First-principles data

Calculations on NaLiIn2Te4 (space group I-4) (+4.5% shear strain between [001] and [100]) with PBEsol yield a lowest optical phonon at the zone centre (negative if imaginary) of 31.00 cm⁻¹, a mean electronic relative permittivity of 6.849 and a long-wavelength refractive index (mean over directions) of 2.617.
Calculations on tetragonal Al2 Se1 Sn1 (space group I-42d, tetragonal) with LDA yield a computed smallest direct gap of 0.775 eV.
With r2SCAN, we obtain for triclinic Cl1 Lu1 Mo1 O4 (space group P-1, triclinic) (+1% biaxial strain in the (001) plane) a volume of 16.9 Å³ per atom.
With HSEsol, we obtain for Fe2As2O7 (space group C2/m) (on the lattice of Fe2P2O7) a magnetic moment of 0.73 μB per atom.
With PBEsol, we obtain for orthorhombic Ag2 As4 Ba1 (space group Fddd, orthorhombic) a density of states within about 0.4 eV of the Fermi level of 0.109 states/eV per atom.
Calculations on In3Ga2P2Sb3 (space group R3m) with r2SCAN yield a volume of 28.9 Å³ per atom.
With r2SCANh, we obtain for tetragonal Cu2 Ga1 In1 S4 (space group I-42m, tetragonal) a computed smallest direct gap of 1.263 eV.
Calculations on Ca3PtO4 (space group I4/mmm) with MVS (remark: doubtful) yield a hole mass (harmonic mean over directions) of 1.935 m_e.
With r2SCAN, we obtain for cubic Au2 Cd1 Ti1 (space group Fm-3m, cubic) an elastic constant C44 of 71.66 GPa and a Poisson's ratio (Hill average) of 0.399.
Calculations on TaCr2C2N (space group Amm2) with r2SCAN yield a density of states within about 0.4 eV of the Fermi level of 0.310 states/eV per atom and a highest zone-centre vibration of the computed cell of 694.1 cm⁻¹.
As measured, unstrained ZnSnP2 (I-42d) has a band gap of 1.45 eV (298 K). Calculations on ZnSnP2 (space group P-4m2) (+2% biaxial strain in the (001) plane) with HSEsol yield a computed smallest direct gap of 1.109 eV.
With MACE-MPA-0 (machine-learned potential), we obtain for tetragonal C2 Cr1 Mo1 Ta1 V1 (space group P4mm, tetragonal) an elastic constant C44 of 110.5 GPa, a Poisson's ratio (Hill average) of 0.287, a longitudinal speed of sound in a polycrystal of 7.137 km/s, a transverse speed of sound in a polycrystal of 3.897 km/s and an elastic Debye temperature of 572.9 K.
Calculations on rhombohedral Cu3 Ge1 Sr2 (space group R-3m, rhombohedral) (on the lattice of Sr2Pd3Ge) with PBEsol yield a density of states within about 0.2 eV of the Fermi level of 0.416 states/eV per atom.
Calculations on orthorhombic Br4 Cs1 In3 (space group Cmmm, orthorhombic) (on the lattice of TlIn3Br4) with PBEsol (remark: doubtful) yield a mean electronic relative permittivity of 5.758 and a long-wavelength refractive index (mean over directions) of 2.400.
Calculations on IrPdO4 (space group Cmmm) (+0.75% biaxial strain in the (001) plane) with SevenNet-0 (machine-learned potential) yield an energy relative to the unstrained cell of 0.713 meV/atom and a mean in-plane stress, positive in tension of 1.379 GPa.
With PET-OMAD-S (machine-learned potential), we obtain for tetragonal Al1 Cu4 Sc1 Ti1 Zn1 (space group P4/mmm, tetragonal) an elastic constant C44 of 78.54 GPa, a Poisson's ratio (Hill average) of 0.322, a longitudinal speed of sound in a polycrystal of 5.208 km/s, a transverse speed of sound in a polycrystal of 2.667 km/s and an elastic Debye temperature of 372.4 K.
With r2SCAN, we obtain for trigonal Al1 In1 O6 W1 (space group P-31c, trigonal) (+2% biaxial strain in the (0001) plane) a lowest optical phonon at the zone centre (negative if imaginary) of 102.9 cm⁻¹, a mean electronic relative permittivity of 4.684, a long-wavelength refractive index (mean over directions) of 2.164 and a birefringence (extraordinary less ordinary index) of -0.139.
Calculations on trigonal Br6 Pb1 Rb1 Tl1 (space group P312, trigonal) (+1.5% biaxial strain in the (11-20) plane, other dimensions held) with DD-r2SCANH yield a computed smallest direct gap of 3.653 eV.
With WC, we obtain for hexagonal B4 Mo1 Si1 (space group P6/mmm, hexagonal) (on the lattice of MoAlB4) a computed band gap of 0.00 eV.
With PBEsol, we obtain for rhombohedral As4 B1 Ga3 (space group R3m, rhombohedral) (remark: without LO-TO splitting) a highest zone-center phonon of 620 cm⁻¹.
With r2SCAN, we obtain for CdZn2S2Se (space group P3m1) a lattice constant a of 3.982 Å, a lattice constant c of 9.836 Å, a density of 4.749 g/cm³ and a mean distance to the nearest neighbour of 2.398 Å.
With r2SCAN, we obtain for cubic Cd1 Fr1 I3 (space group Pm-3m, cubic) a formation energy of -1.26 eV per atom.
Calculations on rhombohedral Ge2 Hf1 Ni2 Ti1 (space group R3m, rhombohedral) with vdW-DF3-opt2 yield a volume of 15.6 Å³ per atom.
With BEEF-vdW, we obtain for CuAgIn2Se2Te2 (space group P1) (+2.25% shear strain between [010] and [100]) a lowest optical phonon at the zone centre (negative if imaginary) of 35.21 cm⁻¹.
With r2SCAN, we obtain for Zr3C2 (space group P-3m1) (+1.5% biaxial strain in the (11-20) plane) (remark: without LO-TO splitting) a highest zone-center phonon of 556 cm⁻¹.
Calculations on rhombohedral Cd2 Hg2 S5 Zn1 (space group R3m, rhombohedral) (+1.5% biaxial strain in the (0001) plane, other dimensions held) with PET-OMAD-S (machine-learned potential) yield an energy relative to the unstrained cell of 4.437 meV/atom and a mean in-plane stress, positive in tension of 1.913 GPa.
Calculations on tetragonal Ag1 Cu7 (space group P4/mmm, tetragonal) with HSE12 yield a density of states within about 0.2 eV of the Fermi level of 0.215 states/eV per atom.
Calculations on cubic Ir1 Mn1 Nb1 Ru1 (space group F-43m, cubic) with PBEsol yield a formation energy of -0.21 eV per atom.
Calculations on trigonal Ba2 Mg2 O2 Se1 Te1 (space group P3m1, trigonal) with HISS yield a computed band gap of 3.36 eV.
Calculations on orthorhombic As4 Mo1 Ta1 W2 (space group Pmm2, orthorhombic) with HSE06 yield a density of states within about 0.2 eV of the Fermi level of 0.415 states/eV per atom.
Calculations on PbNb2O6 (space group C2/m) (-1.5% biaxial strain in the (001) plane) with r2SCAN (remark: without LO-TO splitting) yield a highest zone-center phonon of 836 cm⁻¹.
Measurements on unstrained AlAs (F-43m) find a smallest direct gap of 3.02 eV (300 K). Calculations on WZ aluminium arsenide (-2.4% uniaxial strain along [0001]) with LDA yield a computed smallest direct gap of 1.397 eV.